Br2 on θ = 0.25 ML O (hcp hollows, 2×2) on Ru(0001), coverage 0.99 per nm², reacted: split into 2 × Br (on Ru), 1 Br-Br bond opened; rev-vdW-DF2 (remark: not checked against measurements); reactive adsorption energy from the gas (negative if exothermic) -3.88 eV
CH3NH* ⟶ CH2NH* + H* at the Al-terminated (110) facet of γ-phase TiAl; r²SCAN+rVV10//rev-vdW-DF2 (remark: not checked against measurements; the slab's lower magnetic state isn't used); reaction energy (each species adsorbed separately) 0.26 eV
intact Ga–O bond near the amorphous Al2O3/amorphous InGaZn4O7 interface, 0.3 Å into the amorphous InGaZn4O7 from interface 1, total charge 0, reaction: Ga-O + H2 → Ga-H + H-O; HISS (remark: one path at one site in one model; an end point may not be fully relaxed; not checked against measurements); energy of the initial state relative to the neutral site alone and H2 in the gas 1.16 eV; energy of the transition state relative to the neutral site alone and H2 in the gas 2.30 eV
a regular Hf-O bond near the interface of orthorhombic Hf0.5Zr0.5O2(100) on amorphous SiO2, 0.2 Å into the orthorhombic Hf0.5Zr0.5O2 from interface 1, total charge 0, reaction: Hf-O + H2 → Hf-H + H-O; DFT (r2SCAN) (remark: one path at one site in one model; only H's modes are counted; not checked against measurements); zero-point correction to the forward barrier (with hydrogen) 0.115 eV; zero-point correction to the forward barrier (with deuterium) 0.081 eV; zero-point correction to the reverse barrier (with hydrogen) -0.079 eV; zero-point correction to the reverse barrier (with deuterium) -0.056 eV; zero-point correction to the reaction energy (with hydrogen) 0.194 eV; zero-point correction to the reaction energy (with deuterium) 0.137 eV
P21/c ZrO2 with 6.25% of the cations replaced by Sc, charge-balanced by O vacancies at 1.56% site concentration, clamped to the polar phase's (111) plane at +2% biaxial strain, in its own lowest orientation, one quasi-random Zr30Sc2O63 cell; r²SCAN+rVV10; density 5.858 g/cm³; effective polar phonon frequency 339 cm-1
the fcc Ir(111) / 12.1 C atoms per nm² / fcc Ir(111) junction, listed from the bottom up, close-packed rows parallel, the two leads aligned; PBEsol + Landauer transport (remark: the same calculation in r2SCAN missed its lab check on sharp joins of pure metals; an idealized interface; a lower structure may exist); specific resistance 1.27 fΩ m²; mean electron reflection probability 70.6 %; Landauer conductance per area 0.5572 ×10¹⁵ S/m²
Co_Se in free-standing monolayer 2H-MoSe2; rev-vdW-DF2 (remark: not checked against measurements); formation energy when neutral (from hcp Co and solid Se) 3.82 eV
freestanding (011)-oriented monoclinic HfO2 (P21/c) thin film with a thickness of 8 cation layers, at +3% biaxial strain, bare; r²SCAN on r²SCAN+rVV10 geometries (remark: not checked against measurements); surface energy (mean of both faces, relative to the equally strained crystal) 1.6 J/m²; energy relative to the bulk monoclinic (P21/c) phase without strain 546.7 meV per cation; energy of the equally strained crystal that it was cut from relative to the bulk monoclinic (P21/c) phase without strain 48.9 meV per cation; magnitude of the difference between its faces' vacuum levels 0.00 eV
cubic diamond (C), Br substitutional, charge +1; DFT (r2SCAN); on-site force constant of Br (softest direction) 30.1 eV/Å²; on-site force constant of Br (intermediate direction) 39.2 eV/Å²; on-site force constant of Br (stiffest direction) 39.2 eV/Å²
[Ti(C4H4O6)(OH)2(H2O)2] species in an aqueous medium, distorted octahedral, singlet, ligand bound by 1 alcohol O and 1 carboxyl O, protonated at alcohol O and carboxyl O; ligand, in any protonation state: L-tartrate; ωB97M-V/SMD//B3LYP-D4 with no outer waters; HOMO energy -10.084 eV; LUMO energy (may be a diffuse state) 0.461 eV; continuum solvation energy -206.2 kJ/mol; dipole moment 14.17 D
OH-terminated amorphous Ta2O5 (4.7 OH nm⁻²), reaction aniline → NHPh* + H* (by N-H scission), 1.27 nm² cell, gas at 10 Pa; transition-state theory on HSE06-D3(BJ)//r²SCAN+rVV10 (remark: r2SCAN+rVV10 missed its lab check on sticking probabilities; one patch of a glass that a learned potential made; the slab has a lower form; with estimated vibrations); log10 of the rate constant of the reaction from the adsorbed state in s⁻¹ (250 °C) -0.4
amorphous SiO2 with 4.1 OH per nm², reaction O-H* + Ru(EtCp)2 → O-Ru(EtCp)* + EtCpH (Ru(EtCp)2 = bis(ethylcyclopentadienyl)ruthenium) at a full inhibitor layer of tris(dimethylamino)(methyl)silane (bound by SiMe(NMe2)3 + H* → SiC5H15N2* + C2H7N; 1.4 per nm²), 1.45 nm² cell; r²SCAN+rVV10 (remark: not checked against measurements; one patch of a glass that a learned potential made; the slab has a lower form); transition-state energy (relative to the separated reactants) 1.55 eV; activation barrier (from the adsorbed state) 2.45 eV; reaction energy (from the separated reactants to the adsorbed products) 0.58 eV; reaction energy (from the separated reactants to the separated products) 2.27 eV
aqueous-phase reaction of HF, aided by H3O⁺, with the silicon nitride model compound Si(NHSiH3)F2-NHSiH3 to break the Si–N bond, 3 further explicit waters, etchant at 1 mol/L, its parts already together, an alternative to the lowest path found, associative path; ωB97M-V/SMD//B3LYP-D4 (remark: this method missed its lab check; ωB97M-V's Si-N barriers are far below those from measured etch rates); Gibbs energy barrier at 25 °C (largest rise from the reactants or any minimum reached first) 53.2 kJ/mol
orthorhombic BMo; r²SCAN + SOC + Boltzmann transport (remark: the same calculation in r2SCAN missed its lab check); phonon-limited resistivity at 373 K (along a) 21.9 μΩ cm; phonon-limited resistivity at 373 K (along b) 16.9 μΩ cm; phonon-limited resistivity at 373 K (along c) 14.2 μΩ cm; phonon-limited resistivity at 373 K (averaged over directions) 17.1 μΩ cm
the gas-phase dissociative ionization e⁻ + B(SH)2 → B(SH)⁺ + SH + 2 e⁻; r²SCAN-D4//ωB97X-D3(BJ) (remark: not checked against measurements); thermochemical threshold energy at 0 K 12.61 eV
Si2H6* → 2 SiH3* on (CH3)3CN-precovered Mo(110) (2.9 (CH3)3CN/nm²), 1.75 nm² cell; harmonic transition-state theory on r²SCAN+rVV10//rev-vdW-DF2 (remark: the same calculation in rev-vdW-DF2 missed its lab check on clean surfaces' barriers; the path may rise further; any barrier to entering the layer is left out; only an estimate, as no saddle converged); log10 of the reaction probability per collision from the gas (300 °C, if the layer doesn't block it) -3.8